First-principles data

| Crystal | Space group | Case | Method | Remark | Result |
|---|---|---|---|---|---|
| PdAu | Pmma | (100) surface, 7.0 Å film | MS1 | - | density of states within about 0.2 eV of the Fermi level 0.927 states/eV per atom |
| ThAu2In | Fm-3m, no. 225 | (110)-oriented surface, 10.0 Å film | HSE06 | doubtful | density of states within about 0.2 eV of the Fermi level 0.443 states/eV per atom |
| Co5BSi2 | I4/mcm, no. 140 | (101)-oriented surface, 5.8 Å film | r2SCAN | - | density of states within about 0.2 eV of the Fermi level 0.426 states/eV per atom; spin polarisation near the Fermi level -7.43 %; largest spin moment on one atom 1.608 μB |
| CoCr2Se4 | C2/m | (001) surface, 10.9 Å film | PBEsol | - | density of states within about 0.2 eV of the Fermi level 0.666 states/eV per atom |
| TaNbSi | Fmmm, no. 69 | (110)-oriented surface, 6.6 Å film | PBEsol | - | density of states within about 0.2 eV of the Fermi level 0.797 states/eV per atom |
| Fe5Al6 | Immm, no. 71 | (001)-oriented surface, 5.9 Å film | PBEsol+SOC | - | density of states within about 0.2 eV of the Fermi level 0.740 states/eV per atom; largest spin moment on one atom 2.074 μB; largest orbital moment on one atom, in size 0.079 μB |
| CrCo5 | - | (100) film, about 7 Å thick ({110} on the underlying cubic axes), with Mn for the outermost Co | r2SCAN | doubtful | density of states within about 0.2 eV of the Fermi level 0.721 states/eV per atom; spin polarisation near the Fermi level -40.11 %; largest spin moment on one atom 3.775 μB |
| Mn5ZnGa4 | P4/mmm | - | HSE06 | doubtful | density of states within about 0.2 eV of the Fermi level 0.339 states/eV per atom |
| HfNb2C3 | P-3m1, no. 164 | - | PBEsol | - | density of states within about 0.2 eV of the Fermi level 0.288 states/eV per atom; shear modulus (Hill average) 214.5 GPa; Young's modulus (Hill average) 518.1 GPa; elastic constant C11 568.0 GPa; elastic constant C12 136.2 GPa; elastic constant C13 178.2 GPa |
| PtPd2Au | C2/m, no. 12 | (11-20)-oriented surface, 5.6 Å film | vdW-DF2 | - | density of states within about 0.2 eV of the Fermi level 1.672 states/eV per atom |
| TiTa | P4/nmm, no. 129 | - | r²SCAN+rVV10 | - | density of states within about 0.2 eV of the Fermi level 1.731 states/eV per atom; mean Fermi velocity 3.411 10⁵ m/s |
| PdAg8 | I4/mmm | (110) surface, 12.1 Å film | r²SCAN+SOC | - | density of states within about 0.2 eV of the Fermi level 0.231 states/eV per atom |
| Pd4Au4Bi | - | (100) film, about 9 Å thick (on the ordered crystal's own axes), with Cd for the outermost Au | LDA | - | density of states within about 0.2 eV of the Fermi level 0.560 states/eV per atom |
| Zr3O | R-3c, no. 167 | (10-10)-oriented surface, 6.5 Å film | HSE06 | - | density of states within about 0.2 eV of the Fermi level 0.435 states/eV per atom |
| Rh2Pt3 | I4/mmm, no. 139 | - | LDA | - | density of states within about 0.2 eV of the Fermi level 1.797 states/eV per atom |
| TaWAu | P4/nmm | (100) surface, 4.9 Å film | r2SCAN | - | density of states within about 0.2 eV of the Fermi level 0.484 states/eV per atom |
| In2GaAs2Sb | P-3m1, no. 164 | (10-10)-oriented surface, 6.8 Å film | vdW-DF2 | doubtful | density of states within about 0.2 eV of the Fermi level 0.451 states/eV per atom |
| YRh2As2 | P4/nmm, no. 129 | (100)-oriented surface, 4.2 Å film | PBEsol | - | density of states within about 0.2 eV of the Fermi level 0.820 states/eV per atom |
| FePt4Zn | P4/mmm, no. 123 | (101)-oriented surface, 10.6 Å film | PBEsol | - | density of states within about 0.2 eV of the Fermi level 0.702 states/eV per atom; spin polarisation near the Fermi level -20.42 %; largest spin moment on one atom 3.145 μB |
| TaW4 | I4/m | (100) surface, 10.7 Å film | PBEsol | - | density of states within about 0.2 eV of the Fermi level 0.760 states/eV per atom |
| Ba2Sr8Mg | C2/m, no. 12 | (100)-oriented surface, 8.3 Å film | r2SCAN | - | density of states within about 0.2 eV of the Fermi level 1.418 states/eV per atom |
| TiV2Cr | P4/mmm, no. 123 | (110)-oriented surface, 8.3 Å film | LDA | - | density of states within about 0.2 eV of the Fermi level 1.141 states/eV per atom |
| Hf2Au3Cu | - | (110)-oriented film, about 7 Å thick, with Hg for the outermost Au | WC | - | density of states within about 0.2 eV of the Fermi level 0.879 states/eV per atom |
| Pd6Al5 | Immm, no. 71 | (001)-oriented surface, 6.4 Å film | HSE06 | doubtful | density of states within about 0.2 eV of the Fermi level 0.322 states/eV per atom |